First-principles data

Task: estimate the PET-OMAD-S (machine-learned potential) result for AlGa3N2P2 (P3m1).
Answer: volume 15 A^3/atom

Task: estimate the MACE-MPA-0 (machine-learned potential) result for Sn3Ge (C2/c).
Answer: formation energy per atom 0.1 eV atom⁻¹

Task: estimate the DFT-PBE result for the In3AsSb2(010) surface (Imm2) (6.8 Å thick film).
Answer: specific surface energy 0.4 J/m^2

Task: estimate the PBE+D3(BJ) result for Ta2MoReS4Te4 (Pm).
Answer: volume 21 A^3/atom

Q: What does MACE-MPA-0+D3(BJ) (machine-learned potential) give for BaPbSr2Ti4O12 (P4/mmm)?
A: The bulk elastic modulus is 180 GPa.

Task: estimate the DFT-PBEsol result for the In5Sb4Bi(11-20) surface (R3m) (7.0 Å thick film).
Answer: average nearest-neighbor distance 2.834 angstrom, extent of the slab's atomic coordinates along the surface normal 5.368 angstrom and shortest interatomic distance d_min 2.813 angstrom

Q: What does DFT-PBE give for the In2Si2O7(110) surface (C2/m) (5.2 Å thick film)?
A: The average nearest-neighbor distance is 1.734 angstrom, the extent of the slab's atomic coordinates along the surface normal is 4.226 angstrom and the shortest interatomic distance d_min is 1.646 angstrom.

Task: estimate the MACE-MPA-0 (machine-learned potential) result for neutral interstitial titanium in Hf2ZrTiO8 (I-4) (24-atom host supercell, chemical potentials taken from the elemental phases).
Answer: formation energy 1.8 eV

Q: What does DFT (r2SCAN) give for TiRu2Al (P4/mmm)?
A: The density of electronic states g(E) within roughly 0.2 eV on either side of the Fermi level is 0.586 states/eV per atom and the mean Fermi velocity ⟨v_F⟩ is 4.015 10⁵ m/s.

Task: estimate the DFT (LDA) result for the hexagonal Na3Sb(0001) surface (9.5 Å thick film).
Answer: conduction band minimum below the vacuum level 2.5 eV
Experiment gives Na3Sb (hexagonal, P63/mmc) an electron affinity of 2.5 eV (n-type photocathode).

Task: estimate the hybrid DFT (HSE06) result for a two-dimensional (2D) nanosheet of HfSnS2Se2 (Pm) (2 ML) (remark: doubtful).
Answer: conduction band minimum below the vacuum level 6.1 eV

Q: What does DFT-PBE give for the YIn2N3(001) surface (Immm) (5.0 Å thick film)?
A: The specific surface energy is 1.9 J/m^2.

Q: What does PBE+D3(BJ) give for a neutral Li interstitial in CsCaCl3 (Cmmm) (under -1.5% of biaxial strain in the (110) plane (on the ordered crystal's own axes), 30-atom cell, from the pure elements) (remark: doubtful: it includes the strain energy of another functional's geometry)?
A: The formation energy is 1.9 eV.

Task: estimate the DFT-PBE result for phosphorus replacing carbon in Al2CS (R3m) (1 in every 7 substituted).
Answer: computed largest gap near E_F 0.955 eV and computed E_gap (HOMO-LUMO) 0.000 eV

Q: What does PET-OMat-S (machine-learned potential) give for the NaYS2(11-20) surface (R-3m) (6.0 Å thick film)?
A: The specific surface energy is 0.9 J/m^2.

Task: estimate the PET-OMat-S (machine-learned potential) result for Ga6Al12P3Si2As13 (P31m) (pair arrangement: intermediate).
Answer: pairwise interaction energy ΔE_int (positive = repulsive) 0.088 eV